Computed values

crystal, symmetry, system, functional, result
ordered Ge₀.₅Si₄.₅C, "P3m1, #156", +2.25% (0001) biaxial strain, optB86b-vdW, density of states N(E) averaged over approximately EF ± 0.4 eV 0.079 states/eV per atom
Ni₃PtSi₄, "P2₁, #4", uniaxial strain ε = +1.5% along [001], PBE, maximum first-shell Si–neighbour separation r_max 2.843 Å; strain averaged over the two transverse directions -0.573 %
Zr3MnNi2Si6, Immm, -, PBE, magnetic moment 0.0 μB/atom
Cu₇AgO₄, "R3̄m, #166", -, PBE, volume 14 A^3/atom
ε-InSe, -, -0.8% (0001) biaxial strain, LDA, "energy relative to the unstrained structure 0.970 meV/atom; average in-plane normal stress (+ tensile, − compressive) -0.698 GPa"
SnGe₂Si₃N₈, "Pm, #6", -, PBEsol, CBM effective mass 0.35 mₑ
Sn₂Ni₃Ag₃, "P6̄m2, #187", -, PBEsol, density of states N(E) averaged over approximately EF ± 0.2 eV 0.596 states/eV per atom
Au₈S, "F4̄3m, #216", -, PBEsol, density of states N(E) averaged over approximately EF ± 0.2 eV 0.161 states/eV per atom; energy relative to the Immm phase 67.26 meV/atom